Q: What does r2SCAN with HSE06 band edges give for the interface between largely disordered HfRu and a-ZrO2, interfacial oxygen 7 nm⁻² (remark: a learned potential made the glass; doubtful)?
A: The p-type barrier height is 3.974 eV.

Task: estimate the r2SCAN with hybrid band edges result for the a-Si0.7Ga0.3O1.13N0.48/4H-SiC interface (remark: a learned potential made the glass).
Answer: hole injection barrier 1.649 eV

Task: estimate the r2SCAN with HSE06 band edges result for the interface between crystalline Zr3AlC4 and a-ZrO2, interfacial oxygen 2 nm⁻² (remark: a learned potential made the glass; doubtful).
Answer: p-type barrier height 4.337 eV

Task: estimate the r2SCAN with HSE06 band edges result for crystalline HfTiN2 on amorphous HfSiO4 with 2 O/nm² between them (remark: a learned potential made the glass; doubtful).
Answer: p-type barrier height 4.321 eV